* rosiaite-type lead metaantimonate: r²SCAN CBM effective mass 0.41 m_e
* ScFe2Ga4 in I4/mmm, external pressure of 6 GPa: MS1 net magnetization 0.52 μ_B/atom
* Co5Pd4Ni in P3m1, +1% [1-100] uniaxial strain: PBEsol (remark: doubtful) density of states within about 0.2 eV of the Fermi energy 1.001 states/eV per atom, spin polarization near the Fermi level -67.93 %, strain energy 0.996 meV atom⁻¹
* YSc2GaC in P4/mmm: WC (remark: doubtful: it includes the strain energy of another functional's geometry) formation enthalpy -0.64 eV/atom